Computed values

Si(111), with one H on each top Si atom, recoil ejection of H from the surface, kick 50° from the outward normal at a random open azimuth to the H atom, which has 1 H-Si bond to the surface and is outermost, 1.15 nm² cell at 0 K; r2SCAN molecular dynamics (remark: this method missed its lab check on differences between elements' cohesive energies; a weaker kick sends it skimming sideways, and might free it in the end; from the kinematics of one elastic head-on hit from behind, so not a sputtering threshold); He ion energy required to give the threshold recoil in a head-on elastic collision 7.28 eV; Ne ion energy required to give the threshold recoil in a head-on elastic collision 25.8 eV; Ar ion energy required to give the threshold recoil in a head-on elastic collision 48.8 eV; Kr ion energy required to give the threshold recoil in a head-on elastic collision 99.7 eV; Xe ion energy required to give the threshold recoil in a head-on elastic collision 155 eV; critical electron-beam energy for recoil ejection 2.15 keV